First-principles data

Q: What does DFT-r2SCAN give for the B-O pair (B_C–O_C) in diamond (carbon) (charge -2, C1 symmetry, atom: the defect's B, with 1 O and 3 C as neighbours)?
A: The on-site force constant (stiffest axis, with all other atoms held) is 42.6 eV/Å², the on-site force constant (middle axis, with all other atoms held) is 38.9 eV/Å² and the on-site force constant (softest axis, with all other atoms held) is 36.9 eV/Å².

Task: estimate the HSE06 + transition-state theory with r2SCAN prefactors result for Cl on O's site in amorphous In-Ga oxide (In:Ga = 2:1) (mean over sites) (remark: a learned potential made the glass; not checked against measurements; a lower hop is often missed; one hop doesn't show how mobile it is).
Answer: log10 of the lowest-barrier hop's rate per second (charge +1, Cl moves to another place, at 100 °C) -9.3, log10 of the lowest-barrier hop's rate per second (charge +1, Cl moves to another place, at 250 °C) -3.0 and log10 of the lowest-barrier hop's rate per second (charge +1, Cl moves to another place, at 400 °C) 0.6

Q: What does transition-state theory on PBEsol with r2SCAN+rVV10's prefactor give for a Ga monomer on Ir(111) (remark: the same calculation in r2SCAN+rVV10 missed its lab check on barriers)?
A: The rate per path of hopping in the easiest direction (25 °C) is 9.3e+09 s⁻¹, the rate per path of hopping in the easiest direction (100 °C) is 2.9e+10 s⁻¹ and the rate per path of hopping in the easiest direction (250 °C) is 1e+11 s⁻¹.

Task: estimate the r2SCAN with HSE06 band edges result for Ta replacing Al (Ta_Al) in Ga7AlAs8 (space group #216) (ordered alloy, under the most favorable growth conditions for the defect, Δμ_Ta = -0.51 eV and Δμ_Al = -0.49 eV relative to the elemental phases) (remark: a lower state may be missing; not checked against measurements).
Answer: formation energy with Fermi level at valence band top (charge -2) 6.58 eV

Q: What does DFT-r2SCAN give for an O atom (bonded to 1 In and 4 Zn; to 1 In and 3 Zn without the defect; 3.64 Å from the defect) at an O vacancy holding one H (charge -1; as H on metal; the missing O was bonded to 2 In and 2 Zn; nearest metals Zn at 1.9 Å, In at 1.9 Å, Zn at 2.1 Å, In at 2.4 Å and Zn at 2.7 Å) in non-crystalline In-Zn oxide of metal composition In:Zn = 1:3 (remark: not checked against measurements; a learned potential made the glass; it may ionize in a larger cell; metals trap two of the electrons, and in HSE06 such forms are almost never as stable as charge +1; without the cell's charged background, about 0.2 eV higher per unit of positive charge; with the core hole its sign may differ)?
A: The initial-state O 1s binding-energy shift (relative to its element's mean in the defect-free film) is 0.12 eV and the initial-state O 1s binding-energy shift (relative to the same atom without the defect) is -0.33 eV.

Q: What does harmonic transition-state theory on rev-vdW-DF2 give for the reaction Al(EtCp)(CH3)2* → Al(CH3)2* + (EtCp)* on Al-terminated Ni2Al3(10-11) (remark: this method missed its lab check on barriers)?
A: The log10 of the backward rate constant in s⁻¹ (300 °C, per site at unit coverages) is 7.0 and the log10 of the reaction probability per collision from the gas (300 °C) is 0.0.

Q: What does r2SCAN + harmonic transition-state theory give for the interface of SiO2 on Si0.5Ge0.5(001) (strained to match Si) with a nearby Si dangling bond whose three back bonds go to Ge, O and Si (0.7 Å into the Si0.5Ge0.5 from interface 2, total charge 0, reaction: Si-H + H′2 → Si-H′ + HH′) (remark: one path at one site in one model; the products have a lower arrangement; only H's modes are counted; no tunnelling; the same calculation in HSE06 missed its lab check)?
A: The kinetic isotope effect on the reverse rate, hydrogen over deuterium (at 125 °C) is 2.4 and the kinetic isotope effect on the reverse rate, hydrogen over deuterium (at 400 °C) is 2.1.

Q: What does PBEsol on HSE06 geometries give for Co on Zr's site in monoclinic ZrO2 (space group P21/c) (charge -2, spin 3/2, about C1 symmetry, nucleus: Zr with 7 O at 1.97 to 2.34 Å, 3.85 Å from the atom with the most spin)?
A: The net spin on the atom (in its Voronoi cell) is 0.008 electrons.

Task: estimate the DFT-r2SCAN result for Pb replacing Ti (Pb_Ti) in tetragonal barium metatitanate (remark: the perfect host is probably unstable at 0 K; this charge state isn't settled).
Answer: distance from the Pb atom to its nearest neighbour, O (charge +1) 2.11 Å and displacement of the Pb atom from the lattice site (charge +1) 0.09 Å

Task: estimate the DFT-PBEsol result for Re_4 cluster on the clean Ta-terminated θ-TaN(0001) surface (lowest-lying isomer found, unreacted with the support) (remark: the same calculation in r2SCAN+rVV10 missed its lab check).
Answer: binding energy per atom against isolated adatoms (positive if bound) 0.24 eV, energy to detach one atom as an isolated adatom 0.73 eV, energy per atom relative to the bulk metal 0.92 eV, binding energy per atom against free atoms (positive if bound) 7.87 eV and energy to split into adsorbed clusters of 2 and 2 atoms 1.10 eV

Q: What does r2SCAN+rVV10 give for an AbC CbA-derived SnSSe/SnS2 bilayer with the upper SnSSe layer translated by 7/12 of the long diagonal, S-Sn-Se from the bottom (sites lettered from the bottom, anions upper-case, strained to a shared lattice, AbC AcB at 1/3) (remark: not checked against measurements)?
A: The energy relative to AbC AcB stacking is 7.51 meV per unit cell, the interlayer spacing between the facing atomic planes is 3.108 Å and the electrostatic potential step (vacuum above minus below) is 293.9 mV.

Q: What does RPBE+D4 give for chlorine at the coincidence interface joining Ru(0001) to a graphene bilayer (one solute atom per 0.82 nm², matched at 13:16 surface cells, rotated by 13.9°, graphene strained by -1% and -1%) (remark: the same calculation in r2SCAN missed its lab check; an idealized interface, with no sites tried inside the graphene; its dispersion energy is unsure; its electronic state is unsure)?
A: The Rice-Wang change in the work of separation per solute atom (negative if embrittling) (solute on the graphene fracture surface) is -0.13 eV.

Task: estimate the transition-state theory with Eckart tunneling on ωB97M-V//ωB97X-D3(BJ) result for the gas-phase reaction MoH2Cp2 + Si(NH2)(OSiH3)3 → MoH(NHSi(OSiH3)3)Cp2 + H2 (second reactant: a molecular model of an amino group on oxide; surface modeled: silicon oxynitride) (remark: not checked against measurements).
Answer: log10 of the reaction probability per collision (100 °C, high-pressure limit) -40.1, log10 of the reaction probability per collision (200 °C, high-pressure limit) -33.4, log10 of the reaction probability per collision (300 °C, high-pressure limit) -28.9 and log10 of the reaction probability per collision (400 °C, high-pressure limit) -25.8

Task: estimate the PBEsol ΔSCF on r2SCAN+rVV10 geometries result for an O atom (bonded to C, and to Si of the surface) of intact adsorbed Co2(CO)8 on adsorbate-free CoSi2(111) cut to expose an intact Si-Co-Si sandwich layer (surface concentration Γ = 0.91 nm⁻²) (remark: its lab check passed, but had no case like this; at best metastable, as a reacted form is lower).
Answer: core-level O 1s binding energy (from the Fermi level, calibrated to one measured line) 531.84 eV

Q: What does r2SCAN+rVV10 give for the reaction Ga-O + HCl → Ga-Cl + H-O of one molecule with one Ga-O bond in InGaZnO4 in the amorphous state (at one 1.91 Å bond picked for a low transition state and for a low product, with the attacked Ga bonded to 5 O, and the leaving O to 3 Ga at angles of 125° and 131° to the bond, before the molecule comes) (remark: a learned potential made the glass)?
A: The Bader charge of the attacked Ga is 1.95 e and the Bader charge of the leaving O is -1.31 e.

Task: estimate the r2SCAN ΔSCF result for an O atom (neighbours Ga at 1.86 Å (which has 4 O), Ga at 1.91 Å (4 O), Ga at 1.94 Å (4 O); 2.72 Å from the defect) at an O vacancy with one H 3.0 Å away (charge -1; as H on metal; the missing O was bonded to 3 Ga; the metals nearest to the vacant site are Ga at 1.4 Å, Ga at 1.7 Å, Ga at 2.2 Å, Ga at 3.5 Å and Ga at 3.5 Å) in amorphous In-Ga oxide (In:Ga = 1:5) (remark: not checked against measurements; a learned potential made the glass; metals trap two of the electrons, and in HSE06 such forms are almost never as stable as charge +1; includes a lasting rearrangement of the glass; without the cell's charged background, about 0.2 eV higher per unit of positive charge).
Answer: core-level O 1s binding-energy shift (relative to its element's mean in the defect-free film) 0.96 eV

Task: estimate the LAK on r2SCAN geometries result for an O atom (bonded to 3 In and 1 Ga; 3.08 Å from the defect) at an O vacancy with one H 2.3 Å away (charge -1; as H on metal; the missing O was bonded to 2 In and 2 Ga; the metals nearest to the vacant site are In at 1.8 Å, Ga at 2.2 Å, In at 2.4 Å, Ga at 2.4 Å and In at 2.8 Å) in amorphous mixed oxide of indium, gallium and zinc in the atomic proportions 3:2:1 (remark: such values missed their lab check; a learned potential made the glass; metals trap two of the electrons, and in HSE06 such forms are almost never as stable as charge +1).
Answer: quadrupole coupling C_Q of ¹⁷O 1.97 MHz

Q: What does transition-state theory on r2SCAN+rVV10 give for a single W adatom on Mo(110) with Zn in a quarter of its top layer (remark: not checked against measurements; the added element's arrangement is assumed)?
A: The rate per path of hopping in the easiest direction (25 °C) is 4.3e-16 s⁻¹, the rate per path of hopping in the easiest direction (100 °C) is 1.6e-10 s⁻¹, the rate per path of hopping in the easiest direction (250 °C) is 0.00034 s⁻¹ and the rate per path of hopping in the easiest direction (400 °C) is 1.1 s⁻¹.

Q: What does LAK ΔSCF on r2SCAN geometries give for an O atom (neighbours Ga at 1.84 Å (which has 4 O), Ga at 1.89 Å (4 O), Ga at 1.92 Å (4 O); 2.33 Å from the defect) at an O vacancy (charge +2; the missing O was bonded to 3 Ga; nearest metals Ga at 1.9 Å, Ga at 2.2 Å, Ga at 2.3 Å, Ga at 3.0 Å and Ga at 3.5 Å) in non-crystalline Ga-Zn oxide of metal composition Ga:Zn = 5:1 (remark: not checked against measurements; a learned potential made the glass; without the cell's charged background, about 0.2 eV higher per unit of positive charge)?
A: The core-level O 1s binding-energy shift (relative to its element's mean in the defect-free film) is 0.85 eV.

Task: estimate the G0W0@ωB97X-D3(BJ)//ωB97X-D3(BJ) result for gaseous TiI (name: titanium monoiodide) (remark: not checked against measurements).
Answer: binding energy of occupied level 1 (counted from the highest, with levels of like energy grouped) 7.0 eV, binding energy of occupied level 2 (counted from the highest, with levels of like energy grouped) 7.9 eV, binding energy of occupied level 3 (counted from the highest, with levels of like energy grouped) 9.2 eV, binding energy of occupied level 4 (counted from the highest, with levels of like energy grouped) 9.4 eV, binding energy of occupied level 5 (counted from the highest, with levels of like energy grouped) 10.1 eV and binding energy of occupied level 6 (counted from the highest, with levels of like energy grouped) 19.7 eV

Task: estimate the rev-vdW-DF2 on r2SCAN+rVV10 geometries result for the reaction Sn-O + NH3 → Sn-NH2 + H-O of one molecule with one Sn-O bond in SnO2 in the amorphous state (at one representative 2.12 Å Sn–O bond, attacked Sn coordinated by 6 O, leaving O by 4 Sn at 95°, 100° and 117° to that bond) (remark: not checked against measurements; a learned potential made the glass; other bonds change too; the search is unsure in glasses with a metal).
Answer: energy of the molecule beside the bond before it reacts (relative to the free gas and the empty glass) 1.81 eV

Q: What does harmonic transition-state theory on optB88-vdW//rev-vdW-DF2 give for the reaction Ta(CH3)3Cl2* → Ta(CH2)(CH3)2Cl2* + H* on Si-terminated TaSi2(10-12) precovered with 6.5 I per nm² (1.53 nm² cell) (remark: the same calculation in rev-vdW-DF2 missed its lab check on clean surfaces' barriers; the surface itself rearranges; the layer rearranges into a higher form than its reference, and a lower one may exist; the search may have missed a lower arrangement of the layer; may be too fast, as any rise to the separated fragments isn't counted)?
A: The log10 of the reaction probability per collision from the gas (300 °C, if the layer doesn't block it) is -21.5.

Task: estimate the HSE06 ΔSCF on r2SCAN geometries result for Zn replacing Cd (Zn_Cd) in cadmium(II) telluride (charge 0, atom: Te with 1 Zn at 2.68 Å and 3 Cd at 2.85 Å, 2.7 Å from the defect) (remark: such values missed their lab check, which had only other elements).
Answer: core-level Te 3d binding-energy shift (relative to the perfect crystal) 0.05 eV

Task: estimate the r2SCAN on r2SCAN+rVV10 geometries result for a surface Ti atom (bonded to 5 N and H, and to B of the adsorbate; 0.1 Å below the adsorbate-free surface's top heavy atom) beside the adsorbed product of the step BH3 → BH2* + H* on bare, unpassivated (100) TiN (surface concentration Γ = 0.86 nm⁻²) (remark: the product may have lower forms).
Answer: Bader charge of Ti (ground state) 1.83 e and Bader charge of Ti (with the core hole, counting its charge) 1.45 e

Q: What does optB86b-vdW on r2SCAN geometries give for vacancy-mediated Mn diffusion in niobium(III) nitride (space group #187) (substitutional on the N site, paired with V_N) (remark: not checked against measurements)?
A: The solute-vacancy binding energy (positive if they attract) is 0.64 eV.

Q: What does HSE06 on r2SCAN+rVV10 geometries give for monoclinic (P21/c) HfO2 with La on 6.25% of the cation sites and compensating vacancies on 1.56% of the O sites (clamped to the polar phase's (001) plane at +2% biaxial strain, in its own lowest orientation, one quasi-random Hf30La2O63 cell) (remark: not checked against measurements)?
A: The energy relative to the polar Pca21 film is -59.9 meV per formula unit.

Q: What does DFT-r2SCAN give for the B-Li pair (B_Mg–Li_Mg) in magnesium monoxide (charge 0, Cs symmetry, local vibrational mode: the 3rd highest of 4, mostly of atoms other than the defect's B and Li) (remark: its lab check passed, but had no case like this)?
A: The harmonic wavenumber is 850 cm-1 and the harmonic wavenumber (¹⁰B in place of ¹¹B at the defect's B) is 852 cm-1.

Q: What does RPBE at r2SCAN's lattice give for the C-Mg pair (C_Si–Mg_Si) in 4H-carborundum (4H polytype, charge +1, Cs symmetry, local vibrational mode: the highest of 4, mainly a stretch of C-C) (remark: the ground state's spin is unsure)?
A: The harmonic wavenumber is 1209 cm-1.

Q: What does DFT-HSE06 give for the C-N pair (C_O–N_O) in polar orthorhombic hafnium(IV) oxide (space group #29) (charge 0, spin 1/2, on the O site with 4 Hf at a mean 2.18 Å and the O site with 4 Hf at a mean 2.18 Å, about C1 symmetry, nucleus: Hf with 6 O at 2.02 to 2.25 Å and 1 N at 2.53 Å, 3.6 Å from the atom with the most spin) (remark: the electron may be partly the host's own; the isotropic part lacks core polarization)?
A: The isotropic ¹⁷⁷Hf hyperfine coupling a is 30.4 MHz and the axial ¹⁷⁷Hf hyperfine coupling b (A∥ = a + 2b) is 2.72 MHz.

Q: What does r2SCAN ΔSCF on HSE06 geometries give for an O atom (bonded to 2 Si at 1.64 to 1.66 Å with an angle of 163°; 3.5 Å from the defect's centre; 1.0 Å into the amorphous SiO2 from the interface at the Si face (0001) of 4H-SiC) at an O vacancy with added F (charge +1; 0.9 Å into the amorphous SiO2 from the interface at the Si face (0001) of 4H-SiC) in a stack of SiO2 on polar 4H-SiC surfaces (remark: atoms' shifts narrowly missed their lab check; one small model of the interface)?
A: The core-level O 1s binding-energy shift (relative to the same atom without the defect) is 0.46 eV.

Q: What does r2SCAN+rVV10 give for ZrCp(NMe2)3 adsorbed on bare bixbyite In2O3(111) (undissociated, 0.56 molecules/nm²)?
A: The deformation energy of the surface is 0.55 eV, the deformation energy of the adsorbate is 1.66 eV, the interaction energy of the deformed adsorbate and surface is -5.12 eV and the nonlocal dispersion term of the adsorption energy is -1.12 eV.

Q: What does LAK with a full core hole on r2SCAN geometries give for an O atom (neighbours Ga at 1.82 Å (which has 4 O), Zn at 1.97 Å (4 O), In at 2.05 Å (5 O)) in amorphous mixed oxide of indium, gallium and zinc in the atomic proportions 1:2:1 (quenched structure 6, no defects, broadening of 1 eV, energy axis shifted so the ZnO peak matches experiment) (remark: such values missed their lab check; a learned potential made the glass)?
A: The onset of the O K-edge absorption (where the cross-section reaches 0.25 Mb) is 531.63 eV, the centroid of the O K-edge absorption (over 528 to 548 eV) is 538.51 eV, the peak energy of the O K-edge absorption (1st of 2 peaks) is 534.4 eV and the peak energy of the O K-edge absorption (2nd of 2 peaks) is 540.2 eV.